First-principles data

With ωB97X-D3(BJ), we obtain for gaseous Pt(CO)3(py)⁺ (doublet, cation of: tricarbonyl(pyridine)platinum) a Hirshfeld charge of the platinum atom of 0.30 e, a Hirshfeld charge per carbonyl ligand of 0.11 e, a Hirshfeld fragment charge, pyridine of 0.36 e, a Hirshfeld spin population on the Pt atom of 0.45, a Hirshfeld spin per CO of 0.15 and a stockholder spin population of the pyridine ligand of 0.10.